Calculated properties

We ran rev-vdW-DF2//r2SCAN+rVV10 on the etch step (*O)SiF3 + HF(g) + NH3(g) → *OH + NH3(g) + SiF4(g) (HF breaking the last Si-O back bond, with NH3 as the proton's relay; once the site has reacted with 2 HF) on α-SiO2 (cristobalite) (101) functionalized with 4.9 NH2 groups per nm² (cell area 1.63 nm²) (remark: not checked against measurements; a better way to the gas may need less; the surface is metastable, as it has a lower form) and found that its energy cost of releasing both volatile products from the surface into the gas phase is 1.12 eV.
We ran r2SCAN+rVV10 on the etch step *Zr + *OH + HF(g) + NH3(g) → *Zr-F + H2O(g) + NH3(g) (HF turning OH into H2O, with NH3 as the proton's relay) on hydroxylated ZrO2(-111) (monoclinic) bearing 2.3 terminal OH/nm², 2.3 bridging OH/nm² and 2.3 H2O/nm² (cell area 1.33 nm²) (remark: not checked against measurements; a better way to the gas may need less; the product is barely a minimum) and found that its energy cost of releasing both volatile products from the surface into the gas phase is 1.86 eV.